crystal, space group, case, theory, remark, result
Si(NH2)(OH)2-NHSiH3 cluster (model of silicon nitride) at the second transition state of aqueous Si-N cleavage by HF2⁻ with NH4⁺, -, "3 further explicit waters, etchant at 1 mol/L, its parts already together, associative path; at this point: H transfer", B3LYP-D4/C-PCM, -, Si–N distance to the leaving group 1.893 Å; magnitude of the imaginary frequency ν‡ 979 cm-1
wurtzite GaN, P63mc, "Li–As defect pair (Li_Ga–As_N), charge +1, spin 1/2, about C1 symmetry, nucleus: Li with 3 N at 1.89 to 2.06 Å, 1 As at 2.32 Å and 3 Ga at 2.41 to 2.58 Å, part of the defect, 2.32 Å from the atom with the most spin", DD-PBE0 on HSE06 geometries, "a lower, rearranged state exists", ⁷Li isotropic hyperfine coupling constant 6.01 MHz; ⁷Li dipolar hyperfine coupling T (A∥ = a_iso + 2T) -0.81 MHz; site spin magnetisation (Voronoi-cell integration) 0.007 electrons
amorphous SiO2 with 4.1 OH per nm², -, "band of the Mo-O stretch of O bonded to Mo (one mode per cell) at the reacting site before the step O-H* + O-MoOCl3* → (O)2MoOCl2* + HCl (earlier: MoOCl4 binds at O-H and loses Cl as HCl), 1.5 nm² cell", r2SCAN+rVV10, "one small patch, and a learned potential made the glass", average bond length for the stretching mode 1.655 Å; longitudinal Cartesian force constant between the bonded atoms 54.0 eV/Å²; weight of the assigned motion in the band 71 %
diffusion of the Si vacancy along the (211) twin boundary in C11b WSi2, -, -, DFT (PBEsol), not checked against measurements, segregation energy relative to the same defect in bulk WSi2 (negative = favourable) -0.62 eV
interstitial H close to the a-SiO2/(010)-oriented β-Ga2O3 interface, -, "0.0 Å into the β-Ga2O3 from interface 2, bonded to 1 O at charge +1, bonded to 1 Ga at charge -1", TASK, "one site in one model; the H stays a proton, with its electrons on the stack's own atoms; the same calculation in HSE06 missed its lab check", effective correlation energy U_eff at charge state 0 -0.61 eV
bare In0.5Ga0.5As(110), -, "etch step COF2(g) → COF (on 1 As) + F (on 1 In) (COF2 breaking its C-F bond), 1.46 nm² cell", r2SCAN+rVV10, the adsorbed state is a chemically bound adduct; the alloy is an ordered stand-in; the path starts from an adduct, ZPE correction to the reactant adsorption energy -0.01 eV
hydroxyl-covered (0001) plane of α-phase Al2O3 with 15.3 × 10¹⁴ bridging OH groups per cm², -, "ordered monolayer of the aminosilane C15H33NSi (O-H* + R-SiMe2(NMe2) → O-SiMe2R* + HNMe2, R = undec-10-enyl), 2.04 × 10¹⁴ molecules/cm², 2 per cell", r2SCAN+rVV10 on rev-vdW-DF2 geometries, not checked against measurements, energy change per molecule on reaction of the gas with the uncoated surface (negative if energy is released) -1.05 eV
Ga-Zn-O in the amorphous phase (Ga:Zn at. ratio 1:5), -, "O atom (bonded to 4 Zn at 1.93 to 1.96 Å), pristine structure from quench run 6", r2SCAN with semicore states, "such values missed their lab check; a learned potential made the glass; the sign means little, as η is near 1", NQCC C_Q for ¹⁷O 1.41 MHz
bare monoclinic HfO2(-111), -, "one impact of a neutral 50 eV Ar atom, incident at 30° from the normal, on a line that passes 1.97 Å from O 1.0 Å below the top and 0.48 Å from Hf 1.5 Å below the top, slab at 0 K, depths below the host's highest atom, negative above it", r2SCAN molecular dynamics, "one trajectory, not a mean", potential energy gain after 27.9 fs 35.11 eV; potential energy gain after 40.9 fs 4.73 eV; potential energy gain after 52.3 fs 9.54 eV; potential energy gain after 58 fs 11.38 eV; potential energy gain after 69.4 fs 13.84 eV; potential energy gain after 110.6 fs 14.56 eV
GaF3(01-12) with a single GaF3 unit added, -, "reaction Ga* + 3 F* + 3 HBr(g) → GaBr3(g) + 3 HF(g) at the added Ga atom (originally bonded to 6 F), in-plane supercell area: 2.01 nm2", rev-vdW-DF2//r2SCAN+rVV10, r2SCAN+rVV10 missed its lab check on which materials etch, energy of the overall reaction per atom removed 0.63 eV
diffusion of N toward the bulk at the stepped Ir(211) surface, -, "9.6 nitrogen adatoms per square nanometer (7 per cell), all left on the surface but the most weakly bound, which moves from its best buried site no deeper than 2.15 Å to its best site 2.15 to 4.3 Å deep", r2SCAN+rVV10 + harmonic transition-state theory on rescaled rev-vdW-DF2 geometries and vibrations, not checked against measurements, lg(k/s⁻¹) at 200 °C -5.9; lg(k/s⁻¹) at 300 °C -2.6; lg(k/s⁻¹) at 400 °C -0.2
Ga-Zn-O in the amorphous phase (Ga:Zn at. ratio 1:2), -, "O atom (of a hydroxyl; neighbours Zn at 2.06 Å (which has 4 O), Zn at 2.21 Å (4 O), Zn at 2.30 Å (5 O); H at 0.973 Å; 0.97 Å from the defect) at interstitial H (charge +1; as a hydroxyl; nearest metals Zn at 2.5 Å, Zn at 2.5 Å, Zn at 2.7 Å, Zn at 2.9 Å and Zn at 3.2 Å)", r2SCAN with a full core hole, such values missed their lab check; a learned potential made the glass; includes a lasting rearrangement of the glass, chemical shift of the O K absorption edge onset vs. the same atom with the defect absent 1.59 eV; O K-edge XAS spectral centroid relative to that of the same atom in the absence of the defect 0.53 eV
C-type Y2O3, -, "Sb substituting for Y, charge -3, spin 1/2, on the Y site with 6 O at a mean 2.28 Å, about C2 symmetry, nucleus: Y with 6 O at 2.15 to 2.36 Å, 3.67 Å from the atom with the most spin, mean of 2 alike", DD-PBE0 on HSE06 geometries, this charge is never the stable one; the isotropic part lacks core polarization, A_iso(⁸⁹Y) -2.82 MHz; A_dip(⁸⁹Y) (A∥ = A_iso + 2A_dip) -0.83 MHz
isolated Al adatom on the bare ZrN(100) surface, -, -, r2SCAN+rVV10, this method missed its lab check on barriers; the program warned about an electronic state, Ea for hopping along the fast-diffusion direction 1.295 eV
the gas-phase ion-pair formation e⁻ + ZrH(vinyl)3 → ZrH(vinyl)2⁺ + C2H3⁻ + e⁻, -, -, ωB97M-V//ωB97X-D3(BJ), not checked against measurements, thermochemical threshold Eth(0 K) 8.93 eV
C_O-F complex near the a-SiO2/a-InGaZnO4 interface, -, 4.0 angstroms inside the InGaZnO4 (amorphous) from interface 1, r2SCAN meta-GGA, one site in one model; includes a wider rearrangement of the stack; an unsure charge correction; not checked against measurements, "F dissociation energy to interstitial F 5.1 Å into a-InGaZnO4, EF at the VBM of a-InGaZnO4 1.48 eV; F binding energy relative to interstitial F 5.1 Å into a-InGaZnO4, positive if bound, EF at midgap of a-InGaZnO4 1.48 eV; F binding energy relative to interstitial F 5.1 Å into a-InGaZnO4, positive if bound, EF at the CBM of a-InGaZnO4 1.29 eV"